Simulation summary

* La₂Nb₂O₅S₂ [I4/mmm, tetragonal]: DFT-r2SCAN 2p-projected electron count per O site in the occupied bands 4.8, occupied O 2p band center relative to the Fermi level -5.90 eV, 3p-projected electron count per S site in the occupied bands 4.7, occupied S 3p band center relative to the Fermi level -4.08 eV
* Sr₄Bi₂O [I4mm, tetragonal]: r2SCAN+rVV10 shifted to the HSE06 gap static refractive index n(0) 2.84, clamped-ion dielectric permittivity ε(∞) 8.08, refractive index at 589 nm 3.49, long-wavelength birefringence 0.091, birefringence at a wavelength of 589 nm 0.089, photon energy hν at the 1 per micron onset of direct absorption 1.61 eV
* LiIrAg₂H₆ [P3̄m1, trigonal]: DFT-r2SCAN m*_DOS (electrons) 1.1 m_e, conduction band effective density of states N_c at 300 K 2.9e+19 cm⁻³, energy offset of the second conduction band from the first 1.29 eV, effective mass of a hole (m*_h) 0.75 m_e, valence-band density-of-states effective mass 1.3 m_e, valence band effective density of states N_v at 300 K 3.5e+19 cm⁻³
* Zr₄BN [Imma, orthorhombic]: DFT-r2SCAN theoretical band gap 0.00 eV
* SnH₆C₂OSF₂ [P1̄, triclinic]: r2SCAN+rVV10 rate of change of the band gap with pressure -43.2 meV/GPa, theoretical band gap volume deformation potential 0.55 eV, theoretical a_V (lowest direct gap) 1.03 eV, B 12.6 GPa
* Na₂GaBSe₄ [I4̄, tetragonal]: DFT-r2SCAN 4s-projected electron count per Ga site in the occupied bands 1.0, DOS-weighted average of E − E_VBM over occupied Ga 4s states -7.05 eV, 4p-projected electron count per Ga site in the occupied bands 1.8, 2p-projected electron count per B site in the occupied bands 2.3, 4p-projected electron count per Se site in the occupied bands 4.6, DOS-weighted average of E − E_VBM over occupied Se 4p states -2.19 eV
* Y₄InGaO [Cmcm, orthorhombic]: DFT-r2SCAN Y 4d projected DOS at the Fermi level (states/eV per Y atom) 0.19, In 5s projected DOS at the Fermi level (states/eV per In atom) 0.010, In 5p projected DOS at the Fermi level (states/eV per In atom) 0.21, Ga 4s projected DOS at the Fermi level (states/eV per Ga atom) 0.008, Ga 4p projected DOS at the Fermi level (states/eV per Ga atom) 0.17, O 2p projected DOS at the Fermi level (states/eV per O atom) 0.018
* RbTl₂WCl₈ [P2/m, monoclinic]: r2SCAN+U+rVV10 ΔE to next VB (same spin) 0.11 eV
* Tl4CaPu3O12 [Im-3m]: r2SCAN+U 6s-projected electron count per Tl site in the occupied bands 1.8, DOS-weighted average of E − E_VBM over occupied Tl 6s states -2.92 eV, 6p-projected electron count per Tl site in the occupied bands 0.5, DOS-weighted average of E − E_VBM over occupied Tl 6p states -3.10 eV, 6d-projected electron count per Pu site in the occupied bands 1.7, DOS-weighted average of E − E_VBM over occupied Pu 6d states -4.16 eV
* C₈H₂₀Cl₄CuN₂O₄ [P2₁/c, monoclinic]: r2SCAN+rVV10 shifted to the HSE06 gap 589 nm refractive index along an indicatrix axis inclined at 13° to a 1.67, refractive index along the b axis at 589 nm 1.69, refractive index (589 nm, 13° from c) 1.73
* LaNiRhGa [R3m, rhombohedral]: DFT-r2SCAN Ni quadrupolar coupling constant C_Q (absolute value) 18.5 MHz, highest ν_NQR(Ni) 9.25 MHz, rhodium electric field gradient (V_zz) 10.8 ×10²¹ V/m², Rh-site field-gradient asymmetry parameter 0.00, gallium electric field gradient (V_zz) 10.9 ×10²¹ V/m², Ga-site field-gradient asymmetry parameter 0.00
* Mg₆Ga₈Al [R3̄, rhombohedral]: DFT-r2SCAN distance between nearest gallium atoms 2.63 angstrom, shortest Mg–Ga bond length 2.76 angstrom, shortest Mg–Al bond length 2.98 angstrom
* Na3Ba2UO6 [C2/m]: r2SCAN+U electron m* at 19° relative to the a–b plane normal 1.4 m_e, effective electron mass at 19° to the a direction 3.4 m_e, electron effective mass m_e* along the b direction 3.6 m_e
* Hf₂ZrNi₄Ge₄ [Immm, orthorhombic]: DFT-r2SCAN 450 nm reflectance 46 %, 550 nm reflectance 49 %, 633 nm reflectance 50 %, 650 nm reflectance 49 %
* K₂CeMnO₄ [P2/m, monoclinic]: r2SCAN+U stiffness matrix element C11 143 GPa, stiffness matrix element C12 71.0 GPa, stiffness matrix element C13 40.9 GPa, stiffness matrix element C22 161 GPa, stiffness matrix element C23 43.2 GPa, stiffness matrix element C33 147 GPa
* Rh2GaAl [Pmma]: DFT-r2SCAN enthalpy of formation -0.95 eV per atom
* K6HBr3Cl2 [C2/m]: r2SCAN+rVV10 Cl quadrupolar coupling constant C_Q (absolute value) 1.74 MHz, highest ν_NQR(Cl) 0.871 MHz
* IrIBr6 [C2/m]: r2SCAN+rVV10 enthalpy of formation -0.11 eV per atom
* CuCo₃(PO₄)₄ [Pm, monoclinic]: r2SCAN+U ratio of bulk to shear moduli (K/G) 1.19, longitudinal elastic wave velocity (v_l) 5.75 km/s, transverse acoustic velocity 3.62 km/s, Debye-averaged speed of sound 3.98 km/s, Debye characteristic temperature 526 K, lower limit of lattice thermal conductivity 1.4 W/(m·K)
* HfMnSi [P4/nmm, tetragonal]: DFT-r2SCAN net magnetization 0.00 Bohr magnetons per atom
* K3BiSe3 [P213]: r2SCAN+rVV10 shifted to the HSE06 gap static refractive index n(0) 2.25, clamped-ion dielectric permittivity ε(∞) 5.05, refractive index at 589 nm 2.47, Abbe number V_d 5.9, photon energy hν at the 1 per micron onset of direct absorption 2.88 eV, theoretical excess of the optical onset over the energy gap 0.01 eV
* RbTaH₂Cl₈ [P1̄, triclinic]: DFT-HSE06 theoretical band gap 4.05 eV
* Ba₄AcIr₃O₁₂ [C2/m, monoclinic]: DFT-r2SCAN actinium electric field gradient (V_zz) -33.3 ×10²¹ V/m², Ac-site field-gradient asymmetry parameter 0.25
* GdCu₃(OH)₆Cl₃ [P3̄m1, trigonal]: r2SCAN+U enthalpy of formation -1.39 eV per atom